Calculated properties

Compound  Case  Theory  Remark  Result
LaF3(0001)  ligand transfer F* + Zn(acac)2 → acac* + ZnF(acac), which hands acac to a top La atom (originally bonded to 9 F), 1.33 nm² cell  r²SCAN+rVV10  -  zero-point correction to the activation barrier from the adsorbed state -0.01 eV; zero-point correction to the apparent activation barrier, measured from the separated reactants -0.01 eV; ZPE correction to E_ads before reaction 0 eV; reaction ZPE change, ΔZPE_rxn (separated products minus separated reactants) -0.01 eV
hydroxylated monoclinic HfO2(-111) with 2.3 terminal and 2.3 bridging OH/nm²  reaction O-H* + Ga(NMe2)3 → O-Ga(NMe2)2* + HNMe2 (first ligand exchange), 1.31 nm² cell  r²SCAN+rVV10  the reference surface relaxed to a lower form; the surface rearranged as it relaxed  zero-point energy correction to the activation energy from the adsorbed state -0.15 eV; ΔZPE of the transition state relative to the separated reactants -0.10 eV; ZPE(adsorbed state before reaction) − ZPE(separated reactants) 0.05 eV; difference in zero-point energy between the separated products and the separated reactants (products minus reactants) -0.01 eV
bare Ge(001)-2×1 surface  reaction SnH4(g) → SnH3* + H* (dissociative adsorption; SnH3 goes to the Ge atom and H to the Sn atom) at neighbouring atoms of two dimers in one row (bare Ge and bare Sn), 2.56 nm² cell  r²SCAN+rVV10  -  zero-point energy correction to the activation energy from the adsorbed state -0.04 eV; ΔZPE of the transition state relative to the separated reactants -0.02 eV; ZPE(adsorbed state before reaction) − ZPE(separated reactants) 0.03 eV; ZPE contribution to the overall reaction energy, from the separated reactants to the product 0.01 eV
H/Ge(111) at a coverage of one H on every top-layer Ge atom  etch step (*Ge)GeH3 → *GeH + GeH2(g) (GeH2 leaving), 1.25 nm² cell  r²SCAN+rVV10  the saddle covers only part of the step  ZPE correction to the activation barrier -0.09 eV
Ru(10-10) with 1.1 Cl per nm² on its terrace  etch step *RuO2Cl + *Cl → RuO2Cl2(g) (the Ru is an adatom, and takes Cl from the terrace), 0.92 nm² cell  r²SCAN+rVV10  r2SCAN+rVV10's magnetism here may be an artefact  ZPE correction to the activation energy -0.01 eV; ZPE correction to the reaction energy toward the non-interacting products 0.00 eV
uncovered Ir(111) surface  reaction CoCp2 → Co(C5H5)* + C5H5* (dissociative adsorption), 1.02 nm² cell  r²SCAN+rVV10  the saddle covers only a later part of the step; the saddle may be that of another motion  zero-point energy correction to the activation energy from the adsorbed state -0.16 eV; ΔZPE of the transition state relative to the separated reactants -0.11 eV
OH-terminated α-cristobalite SiO2(101) with 4.9 OH nm⁻² as single silanols  reaction O-AlMeCl* + H2 → O-AlHCl* + CH4 (co-reactant's ligand exchange; following O-H* + AlMe2Cl → O-AlMeCl* + CH4; the grafted Al is bonded to one O and one OH of the surface), 1.63 nm² cell  r²SCAN+rVV10  -  zero-point energy correction to the activation barrier from the adsorbed state 0.08 eV; zero-point energy of the transition state relative to that of the isolated reactants 0.13 eV; change in zero-point energy upon adsorption, before any reaction 0.05 eV; ΔZPVE from isolated reactants to isolated products 0.18 eV
(0001)-oriented beta-Si3N4 with surface concentrations of 6.0 NH2/nm2 and 6.0 NH/nm2  reaction N-Ta(NMe2)4* + N2H4 → N-Ta(NMe2)3(NHNH2)* + HNMe2 (co-reactant's ligand exchange; following N-H* + Ta(NMe2)5 → N-Ta(NMe2)4* + HNMe2; the grafted Ta is bonded to one NH of the surface), 1.50 nm² cell  r²SCAN+rVV10  -  zero-point energy correction to the activation barrier from the adsorbed state -0.12 eV; zero-point energy of the transition state relative to that of the isolated reactants -0.11 eV; change in zero-point energy upon adsorption, before any reaction 0.01 eV; ΔZPVE from isolated reactants to isolated products 0.02 eV
uncovered Co(0001) surface  reaction OMe* → O* + CH3* (ligand's decomposition on a metal; following MeOH → OMe* + H), 0.84 nm² cell  r²SCAN+rVV10  -  zero-point energy correction to the activation energy -0.12 eV; zero-point vibrational contribution to the energy of reaction -0.13 eV
Si(110), with one H on each top Si atom  etch step H2O2(g) → H2O (near the surface, with no covalent bond to it) + O (on the site's own Si and its neighbour H), with the surface's Si-H (the named bond) parted (the first reaction of H2O2 near the Si-H end group's bond of (*Si)(*SiH)2SiH), 1.25 nm² cell  r²SCAN+rVV10  -  ZPE correction to the activation energy from the adsorbed state -0.10 eV; ZPE(TS) − ZPE(separated reactants) -0.09 eV; ΔE_ZPE of adsorption into the pre-reaction state 0.01 eV; ZPE(product) − ZPE(separated reactants) 0.09 eV
Re(0001) with 3.8 O per nm² on its terrace  etch step *ReO2 + *O → ReO3(g) (the Re is an adatom, and takes O from the terrace), 1.05 nm² cell  r²SCAN+rVV10  -  ZPE correction to the activation energy -0.03 eV
InF3 surface with (01-12) orientation  ligand transfer F* + SiHCl(CH3)2 → H* + SiFCl(CH3)2, which hands H to a top In atom (originally bonded to 6 F), 1.17 nm² cell  r²SCAN+rVV10  other bonds change too  zero-point correction to the activation barrier (from an intermediate) -0.02 eV; zero-point correction to the apparent activation barrier, measured from the separated reactants 0.01 eV; reaction ZPE change, ΔZPE_rxn (separated products minus separated reactants) -0.04 eV
a-InGaZnO4 (6.9 OH/nm²)  reaction OH* + AcOH → OAc* + H2O (surface group's replacement), 1.16 nm² cell  r²SCAN+rVV10  one patch of a glass that a learned potential made  zero-point energy correction to the activation barrier from the adsorbed state -0.05 eV; zero-point energy of the transition state relative to that of the isolated reactants -0.03 eV; change in zero-point energy upon adsorption, before any reaction 0.02 eV; ΔZPVE from isolated reactants to isolated products -0.08 eV
Ta(110) with a terrace F coverage of 3.3 nm⁻²  etch step *TaF + *F → TaF2(g) (the Ta is an adatom, and takes F from the terrace), 1.23 nm² cell  r²SCAN+rVV10  -  ZPE correction to the activation energy -0.02 eV
β-ZrF4(100)  ligand transfer F* + SiFCl3 → Cl* + SiF2Cl2, which hands Cl to a top Zr atom (originally bonded to 6 F), 1.54 nm² cell  r²SCAN+rVV10  -  zero-point correction to the activation barrier from the adsorbed state 0.00 eV; zero-point correction to the apparent activation barrier, measured from the separated reactants 0.03 eV; ZPE correction to E_ads before reaction 0.03 eV
hydroxylated α-Al2O3(0001) (15.3 bridging OH nm⁻²)  reaction O-H* + InEt3 → O-InEt2* + C2H6 (first ligand exchange), 1.37 nm² cell  r²SCAN+rVV10  -  zero-point energy correction to the activation barrier from the adsorbed state -0.11 eV; zero-point energy of the transition state relative to that of the isolated reactants -0.11 eV; change in zero-point energy upon adsorption, before any reaction 0.00 eV; ΔZPVE from isolated reactants to isolated products 0.03 eV
otherwise H-covered diamond(111)  reaction H(g) + F* → HF(g) (abstraction by a radical) at a surface C atom, a neighbouring C bears H, 0.88 nm² cell  r²SCAN+rVV10  -  zero-point energy correction to the activation energy from the adsorbed state -0.01 eV; ΔZPE of the transition state relative to the separated reactants 0.01 eV; ZPE(adsorbed state before reaction) − ZPE(separated reactants) 0.01 eV; difference in zero-point energy between the separated products and the separated reactants (products minus reactants) 0.15 eV
uncovered W(110) surface  reaction NMe2* → MeN=CH2* + H* (ligand's decomposition on a metal; following HNMe2 → NMe2* + H), 1.13 nm² cell  r²SCAN+rVV10  -  zero-point energy correction to the activation energy -0.15 eV; zero-point vibrational contribution to the energy of reaction -0.17 eV
(0001)-oriented 4H-SiC in which every outermost silicon atom carries one hydrogen atom  etch step (*C)3Si• + CH3Cl(g) → (*C)3SiCl + CH3(g) (the dangling bond taking Cl from CH3Cl), 0.98 nm² cell  r²SCAN+rVV10  on the hexagonally stacked one of this polytype's two terraces  ZPE correction to the activation energy from the adsorbed state -0.04 eV; ZPE(TS) − ZPE(separated reactants) -0.03 eV; ΔE_ZPE of adsorption into the pre-reaction state 0.01 eV; zero-point correction ΔE_ZPE to the energy of reaction from isolated reactants to isolated products -0.16 eV
fluorinated wz-ZnO(10-10), 11.9 F nm⁻²  ligand transfer F* + AlF(CH3)2 → CH3* + AlF2(CH3), which hands CH3 to a top Zn atom (originally bonded to 4 F and 1 O), 1.34 nm² cell  r²SCAN+rVV10  the surface is metastable, as it has a lower form  zero-point correction to the activation barrier from the adsorbed state 0.00 eV; zero-point correction to the apparent activation barrier, measured from the separated reactants 0.05 eV; ZPE correction to E_ads before reaction 0.05 eV; reaction ZPE change, ΔZPE_rxn (separated products minus separated reactants) 0.00 eV
clean GaP(001)-2×4 with mixed dimers  reaction H2O(g) → OH* + H* (dissociative adsorption; OH goes to the Ga atom and H to the P atom) at the two atoms of one dimer (bare Ga and bare P), 2.36 nm² cell  r²SCAN+rVV10  -  zero-point energy correction to the activation barrier from the adsorbed state -0.15 eV; zero-point energy of the transition state relative to that of the isolated reactants -0.07 eV; change in zero-point energy upon adsorption, before any reaction 0.08 eV; ΔZPE_rxn (separated reactants → product) -0.01 eV
hydroxylated hexagonal La2O3(0001) surface with 10.0 OH/nm²  reaction O-H* + O-La(OH)2* → (O)2La(OH)* + H2O (condensation; following O-H* + LaCp3 → O-La(C5H5)2* + CpH and then O-La(C5H5)2* + H2O → O-La(C5H5)(OH)* + CpH and then O-La(C5H5)(OH)* + H2O → O-La(OH)2* + CpH; the grafted La is bonded to one O and two OH of the surface), 1.20 nm² cell  r²SCAN+rVV10  -  zero-point energy correction to the activation energy 0.00 eV; difference in zero-point energy between the separated products and the reactant state (products minus reactant) -0.04 eV
bare (10-10) face of AlN  reaction B(C2H5)3(g) → B(C2H5)2* + C2H5* (dissociative adsorption; B(C2H5)2 goes to the N atom and C2H5 to the Al atom) at two top atoms that face each other across a trough (bare Al and bare N), 1.23 nm² cell  r²SCAN+rVV10  -  zero-point energy correction to the activation barrier from the adsorbed state -0.04 eV; zero-point energy of the transition state relative to that of the isolated reactants -0.07 eV; change in zero-point energy upon adsorption, before any reaction -0.03 eV; ΔZPE_rxn (separated reactants → product) -0.05 eV
TiN(111) with a complete O layer at the next N layer's sites and H on 1/3 of the O  reaction O-H* + SiH3(NiPr2) → O-SiH3* + HNiPr2 (first ligand exchange), 0.93 nm² cell  r²SCAN+rVV10  -  zero-point energy correction to the activation energy from the adsorbed state 0.07 eV; ΔZPE of the transition state relative to the separated reactants 0.07 eV; ZPE(adsorbed state before reaction) − ZPE(separated reactants) 0.00 eV; difference in zero-point energy between the separated products and the separated reactants (products minus reactants) 0.03 eV